First-principles data

MgCu4Sn [No. 216] by G0W0@r2SCAN -> lifetime of electrons at 2 eV by G0W0 18.2 fs, inelastic mean free path of electrons at 2 eV by G0W0 18.0 nm, inelastic mean free path of electrons at 5 eV by G0W0 3.9 nm, lifetime of holes at 2 eV by G0W0 24.0 fs, inelastic mean free path of holes at 2 eV by G0W0 4.5 nm
Sc3CCl3 [I4132], start: r²SCAN by G0W0@r2SCAN -> lifetime of electrons at 2 eV by G0W0 2.9 fs, inelastic mean free path of electrons at 2 eV by G0W0 0.3 nm, inelastic mean free path of electrons at 5 eV by G0W0 0.2 nm
NaGa2As2 [No. 166] by G0W0@r2SCAN -> lifetime of electrons at 2 eV by G0W0 15.6 fs, inelastic mean free path of electrons at 2 eV by G0W0 8.7 nm, inelastic mean free path of electrons at 5 eV by G0W0 1.7 nm, lifetime of holes at 2 eV by G0W0 2.6 fs, inelastic mean free path of holes at 2 eV by G0W0 1.4 nm
AgGa3 [No. 221] by G0W0@r2SCAN -> lifetime of electrons at 2 eV by G0W0 13.1 fs, inelastic mean free path of electrons at 2 eV by G0W0 17.5 nm, inelastic mean free path of electrons at 5 eV by G0W0 4.1 nm, lifetime of holes at 2 eV by G0W0 11.8 fs, inelastic mean free path of holes at 2 eV by G0W0 13.9 nm
PtAu4 [I4/mmm] by G0W0@r2SCAN -> lifetime of electrons at 2 eV by G0W0 11.4 fs, inelastic mean free path of electrons at 2 eV by G0W0 16.0 nm, inelastic mean free path of electrons at 5 eV by G0W0 3.7 nm, lifetime of holes at 2 eV by G0W0 6.2 fs, inelastic mean free path of holes at 2 eV by G0W0 2.2 nm
Ag3Au2Sb [P-62m] by G0W0@r2SCAN -> lifetime of electrons at 2 eV by G0W0 13.3 fs, inelastic mean free path of electrons at 2 eV by G0W0 13.7 nm, inelastic mean free path of electrons at 5 eV by G0W0 3.1 nm, lifetime of holes at 2 eV by G0W0 14.9 fs, inelastic mean free path of holes at 2 eV by G0W0 10.8 nm
Sc3Ni2In3 [No. 189] by G0W0@r2SCAN -> lifetime of electrons at 2 eV by G0W0 6.8 fs, inelastic mean free path of electrons at 2 eV by G0W0 1.1 nm, inelastic mean free path of electrons at 5 eV by G0W0 0.5 nm, lifetime of holes at 2 eV by G0W0 5.7 fs, inelastic mean free path of holes at 2 eV by G0W0 0.6 nm
Pt2Au4Ga [No. 123] by G0W0@r2SCAN -> lifetime of electrons at 2 eV by G0W0 16.8 fs, inelastic mean free path of electrons at 2 eV by G0W0 15.6 nm, inelastic mean free path of electrons at 5 eV by G0W0 3.3 nm, lifetime of holes at 2 eV by G0W0 15.9 fs, inelastic mean free path of holes at 2 eV by G0W0 4.2 nm
rock-salt ZrN [Fm-3m] by G0W0@r2SCAN -> lifetime of electrons at 2 eV by G0W0 7.7 fs, inelastic mean free path of electrons at 2 eV by G0W0 7.2 nm, inelastic mean free path of electrons at 5 eV by G0W0 1.6 nm, lifetime of holes at 2 eV by G0W0 6.2 fs, inelastic mean free path of holes at 2 eV by G0W0 5.7 nm
TiV2Pt [No. 131], start: r²SCAN by G0W0@r2SCAN -> lifetime of electrons at 2 eV by G0W0 4.1 fs, inelastic mean free path of electrons at 2 eV by G0W0 0.7 nm, lifetime of holes at 2 eV by G0W0 3.6 fs, inelastic mean free path of holes at 2 eV by G0W0 0.8 nm, inelastic mean free path of electrons at 5 eV by G0W0 0.5 nm
Au5CdSi [No. 123], start: r²SCAN by G0W0@r2SCAN -> lifetime of electrons at 2 eV by G0W0 13.6 fs, inelastic mean free path of electrons at 2 eV by G0W0 15.7 nm, lifetime of holes at 2 eV by G0W0 15.3 fs, inelastic mean free path of holes at 2 eV by G0W0 13.6 nm, inelastic mean free path of electrons at 5 eV by G0W0 2.9 nm
NbW3 [No. 71] by G0W0@r2SCAN -> lifetime of electrons at 2 eV by G0W0 18.6 fs, inelastic mean free path of electrons at 2 eV by G0W0 13.9 nm, inelastic mean free path of electrons at 5 eV by G0W0 1.8 nm, lifetime of holes at 2 eV by G0W0 11.9 fs, inelastic mean free path of holes at 2 eV by G0W0 5.4 nm